First-principles data

aqueous cleavage of the Si-Si bond of SiH2-SiH2 in the ring SiH2(SiH2)4 (a cluster model of amorphous silicon) by F⁻, associative pathway, 3 additional explicit waters, etchant concentration 1 mol/L by r2SCAN-D4/SMD//B3LYP-D4 (remark: this method missed its lab check) → Gibbs free energy of the reactant complex relative to the separated reactants at 25 °C 17.3 kJ mol⁻¹, ΔG‡(TS1) vs. separated reactants (Si–F formation, 25 °C) 54.5 kJ mol⁻¹, free energy of intermediate 1 (adduct) at 25 °C with respect to the separated reactants 49.3 kJ mol⁻¹, ΔG of the second intermediate vs. separated reactants (bond broken, new group bound to the center, 25 °C) 76.0 kJ mol⁻¹, relative free energy ΔG of the bond-cleaved intermediate Int3 bearing a new group on the centre at 25 °C (separated reactants taken as zero) 72.2 kJ mol⁻¹, Gibbs free energy of the fourth transition state (H transfer) relative to the separated reactants at 25 °C 77.4 kJ mol⁻¹